First-principles data

Formula, Space group, Theory, Result
Cr2SnGeO8, C2/m, r2SCAN+U, electron band mass 1.10 m0
Li2O4PdRb2, C2/m, DFT (r2SCAN), energy above the convex hull 4 meV/atom; crystal binding energy relative to isolated atoms 3.62 eV atom⁻¹; density 5.08 g/cc
CuRhTa2, P4mm, DFT (r2SCAN), average QTAIM charge of Ta 0.72 e; average QTAIM charge of Rh -0.98 e; average QTAIM charge of Cu -0.46 e
Co2GeZr5, I4/mcm, DFT (r2SCAN), magnetization M 0.00 μB per atom
PmTb4N5, I4/m, DFT (r2SCAN), basal-plane hole effective mass 0.47 m0; hole effective mass along c 0.48 m0
GaZr2, I4/mcm, DFT (r2SCAN), DOS at the Fermi level 0.85 per eV per atom
B12BrFr3H12, R-3m, DFT (r2SCAN), energy above the convex hull 0.0 meV/atom; density 3.74 g/cc; heat of formation with spin-orbit effects included -0.532 eV atom⁻¹
HfMo4, C2/m, DFT (r2SCAN), CIELAB lightness L* 82; color coordinate a* 0.00; CIELAB yellow-blue coordinate b* 1; C* value in CIELAB color space 1
C28H18Eu2N4O16S2, P-1, r2SCAN+rVV10, elastic constant C45 -2.7 GPa; elastic constant C46 1.8 GPa; elastic constant C56 -0.6 GPa
Au6MnZr, C2/m, DFT (r2SCAN), density of states at the Fermi energy including spin-orbit interaction 0.36 per eV per atom
BCoW, P21/m, DFT (r2SCAN), CIELAB lightness L* 81; color coordinate a* 0.00; CIELAB yellow-blue coordinate b* 2; C* value in CIELAB color space 2
AlCrLi4O6, C2, r2SCAN+U shifted to the HSE06 gap, calculated offset of the absorption onset above the band gap 0.08 eV; energy at which direct absorption first reaches 10 per micrometre 2.31 eV; direct-transition absorption coefficient α(589 nm) 5.6 per μm; ideal PCE at 0.5 μm absorber thickness (direct transitions only) 20.6 %
As3Au4Ba, P4/mmm, DFT (r2SCAN), unscreened Drude plasma energy 3.63 eV; smallest eigenvalue of the unscreened plasma frequency tensor 3.26 eV; lowest plasmon energy 12.83 eV; solar absorptivity of the opaque material 46 %; luminous transmittance T_lum for a 10 nm thin film 23 %; width of the photon-energy range with hyperbolic dispersion 0.00 eV
TiIr4Ga3, Pmma, DFT (r2SCAN), unscreened Drude plasma energy 3.12 eV; smallest eigenvalue of the unscreened plasma frequency tensor 1.42 eV; lowest plasmon energy 19.81 eV; solar absorptivity of the opaque material 47 %; luminous transmittance T_lum for a 10 nm thin film 25 %; width of the photon-energy range with hyperbolic dispersion 0.00 eV
AgPdPtSb, F-43m, DFT (r2SCAN), unscreened Drude plasma energy 6.07 eV; lowest plasmon energy 11.81 eV; solar absorptivity of the opaque material 37 %; luminous transmittance T_lum for a 10 nm thin film 31 %; average interband ε₂ between 800 and 2500 nm 35
AuCoSn4, P4/mmm, DFT (r2SCAN), rigidity modulus 23.6 GPa; elastic modulus (E) 64.5 GPa; Poisson's ratio (μ) 0.36; density 9.09 g/cc; bulk modulus 79.7 GPa; universal elastic anisotropy (AU) 0.47